Calculated properties

When a (0 1 0)-oriented surface of TaNbBC in Cmcm is calculated with r2SCAN, the adsorption energy of whole H2O in r2SCAN is -0.63 eV.
We ran r2SCAN on Mn7Si2B6 in Pmmn and found that its density is 6.31 g/cm³, its energy above competing phases is 34 meV/atom, its cohesive energy is 4.99 eV/atom and its states at Fermi level is 0.23 per eV per atom.
When LiNi7Mo8O32 in P2 is calculated with r2SCAN, the volume is 10 Å³ per atom.
When Hf₂Te₃ in P4̄m2 is calculated with rev-vdW-DF2, the calculated band gap is 0.0 eV.